PET-MAD-S 1.6 (machine-learned potential) gives CaTl$_2$Bi$_2$ (Cmcm) (remark: doubtful: it relaxed to a cell whose proportions differ from the given one's by over 8%) an E$_f$ of -0.35 eV/atom.
DFT (PBEsol) gives Mg4RhPd2Ag (R-3m) an E$_f$ of -0.51 eV/atom.